Simulation summary

When Mn2Cu9Bi3 (Amm2, #38) is calculated with PBE, the formation energy from the elements is 0.19 eV per atom.
When MgCuO2 (P21/m, #11) is calculated with SCAN (remark: doubtful: it includes the strain energy of another functional's geometry), the formation energy from the elements is -1.84 eV per atom.
We ran PET-MAD-S 1.6 (machine-learned potential) on AlB3P4 (Imm2, #44) (remark: doubtful: it includes the strain energy of another functional's geometry) and found that its formation energy from the elements is 0.16 eV per atom.
When Sr2IrVO6 (I4/m) is calculated with optB88-vdW (remark: doubtful: it includes the strain energy of another functional's geometry), the formation energy from the elements is -2.60 eV per atom.
We ran PET-OMat-S (machine-learned potential) on GeBi2S2Te2 (I-4m2, #119) and found that its formation energy from the elements is -0.07 eV per atom.
We ran rev-vdW-DF2 on GaB7N4P4 (Pmm2, #25) and found that its formation energy from the elements is -0.36 eV per atom.
We ran PET-OMAD-S (machine-learned potential) on In3Al2N4Sb (Cm) and found that its formation energy from the elements is -0.23 eV per atom.
We ran PBE+D3 on antimony selenide (Sb2Se3) (Pnnm, #58) and found that its formation energy from the elements is -0.20 eV per atom. When Sb2Se3 (Pnma) is measured, the formation enthalpy is -128.7 kJ/mol, or -0.26678 eV/atom (298.15 K).
We ran r2SCAN on SnGeS2 (P4/mmm, #123) and found that its formation energy from the elements is -0.23 eV per atom.
We ran PET-OMat-S (machine-learned potential) on AuAg3In3Ga (Amm2) and found that its formation energy from the elements is -0.04 eV per atom.
We ran MACE-MPA-0 (machine-learned potential) on HfTi3Ge2Si6 (P2, #3) and found that its formation energy from the elements is -0.47 eV per atom.
We ran LDA on Li2HgSi2O6 (R-3, #148) (remark: doubtful: it includes the strain energy of another functional's geometry) and found that its formation energy from the elements is -2.10 eV per atom.
We ran rSCAN on BiCu2PS2 (I4/mmm, #139) (remark: doubtful: it includes the strain energy of another functional's geometry) and found that its formation energy from the elements is -0.01 eV per atom.
When copper gallium oxide (CuGaO2) (P3m1, #156) is calculated with LDA (remark: doubtful: it includes the strain energy of another functional's geometry), the formation energy from the elements is -1.25 eV per atom.
We ran PBEsol on InGa4N3Sb2 (Cm, #8) and found that its formation energy from the elements is -0.10 eV per atom.
We ran SevenNet-l3i5 (machine-learned potential) on Sr2HfZrO6 (Amm2, #38) and found that its formation energy from the elements is -3.28 eV per atom.
We ran PBEsol on zirconium titanate (ZrTiO4) (P-4m2, #115) and found that its formation energy from the elements is -3.21 eV per atom. Measurements on ZrTiO4 (Pbcn) find a formation enthalpy of -2024.1 kJ/mol, or -3.4964 eV/atom (298 K).
We ran PET-MAD-S 1.6 (machine-learned potential) on Mg3Hg3Se2Te4 (P3m1, #156) and found that its formation energy from the elements is -0.73 eV per atom.
When Ca4Mn4P3 (Cmcm) is calculated with PBE, the formation energy from the elements is -0.45 eV per atom.
We ran PBE on AgIn2 (I4/mmm) (started as Fmmm) and found that its formation energy from the elements is 0.01 eV per atom.
We ran PBE+U on Gd3Ru8B2C4 (Fmmm, #69) and found that its formation energy from the elements is -0.20 eV per atom.
We ran r2SCAN on cobalt aluminide (CoAl) (R-3m, #166) (ferromagnetic order) (remark: doubtful) and found that its formation energy from the elements is -0.18 eV per atom. As measured, CoAl (Pm-3m) has a formation enthalpy of -26.4 kcal/mol (298 K).
We ran r2SCAN on HfSiC2 (P3m1, #156) (remark: doubtful: it includes the strain energy of another functional's geometry) and found that its formation energy from the elements is -0.19 eV per atom.
We ran PET-OMat-S (machine-learned potential) on Cd3PAs (Cmme) and found that its formation energy from the elements is 0.09 eV per atom.
When Si5GeP8 (Pm) is calculated with PET-OMAD-S (machine-learned potential), the formation energy from the elements is 0.06 eV per atom.
When CrVS4 (Cmmm, #65) is calculated with PET-OMat-S (machine-learned potential), the formation energy from the elements is -0.59 eV per atom.
We ran vdW-DF-cx on ZrTiGe2 (R-3m, #166) and found that its formation energy from the elements is -0.65 eV per atom.
When BaMnGa4O8 (Imm2, #44) is calculated with PBE+U, the formation energy from the elements is -2.37 eV per atom.
When cubic perovskite cesium cadmium fluoride is calculated with PBEsol, the formation energy from the elements is -2.45 eV per atom.
We ran AM05 on BaCaNb2O6 (Amm2) (remark: doubtful: it includes the strain energy of another functional's geometry) and found that its formation energy from the elements is -2.89 eV per atom.
We ran PET-OMat-S (machine-learned potential) on FePt2Co (Pmmm, #47) and found that its formation energy from the elements is -0.17 eV per atom.
We ran MACE-MPA-0 (machine-learned potential) on AuAg2Bi (P-6m2, #187) and found that its formation energy from the elements is 0.12 eV per atom.